We ran DFT (PBEsol) on In3AlP2As2 (Amm2) (uniaxial [001] strain of +1.5%, laterally clamped) and found that its elastic strain energy is 1.632 meV per atom and its σ_uniaxial (tensile > 0) is 1.369 GPa.

We ran OFR2 on BeCd3Te4 (Cm) (remark: doubtful: it includes the strain energy of another functional's geometry) and found that its ΔE_mix vs. P63mc CdTe and P63mc BeTe is 47.09 meV per atom.

When CaZnF5 (C2/c) is calculated with DFT (PBEsol), the crystal density is 3.343 g/cm^3, the average distance from each atom to its closest neighbor is 1.953 Å, the unit-cell edge length a is 8.961 Å, the b-axis lattice constant is 6.357 Å, the unit-cell parameter c is 7.749 Å and the ∠(a, c) of the conventional cell is 115.5 °.

We ran HSE06+D3(BJ) on V2O5 (P-1) (-2% [100] uniaxial strain) and found that its lowest optical phonon frequency at Γ (imaginary shown as negative) is 79.70 cm-1.

When GaAl2Sb3 (C2221) is calculated with evGW0@r2SCAN, the computed Eg is 1.52 eV.

We ran SCAN+rVV10 on Ba2HgO2Cl2 (C2/m) and found that its E_f is -2.39 eV atom⁻¹.

We ran r2SCAN+SOC on LaThN2I (P21/m) (at a pressure of 1 GPa) and found that its computed Eg is 2.42 eV.

When Mg2Ga2S5 (P-3m1) is calculated with DFT (LDA), the lowest optical phonon frequency at Γ (imaginary shown as negative) is 43.34 cm-1.

When LaIrH6 (R-3m) ((11-20) plane strained biaxially by +2.4%, remaining dimensions unchanged) is calculated with r2SCAN+D3(BJ), the elastic strain energy is 5.715 meV per atom and the mean in-plane normal stress in the tension-positive convention is 3.944 GPa.

When BaAgZn2 (R3m) is calculated with hybrid DFT (HSE06) (remark: without LO-TO splitting), the maximum zone-center phonon frequency (no LO-TO splitting) is 163 cm-1.

When TaNbPt2Au8 (C2/m) is calculated with PET-OMat-S (machine-learned potential), the bulk modulus K is 163 GPa.

When Zr2CTe (P63/mmc) is calculated with DFT (r2SCAN), the DOS within ~0.2 eV of EF is 0.238 states/eV per atom.

We ran DFT (PBEsol) on LaZnSi (P4/nmm) and found that its volume per atom is 22.0 A^3/atom.

We ran hybrid DFT (HSE06) on Be3Cu5S6Se2 (P3m1) and found that its DOS within ~0.4 eV of EF is 0.370 states/eV per atom.

When K2Na2MgZn3P4 (Fmm2) (+1% [100] uniaxial strain) is calculated with DFT (r2SCAN), the computed minimum direct band gap is 1.299 eV.

We ran DFT (r2SCAN) on BaNaMg2In2 (P-3m1) and found that its volume per atom is 30.7 A^3/atom.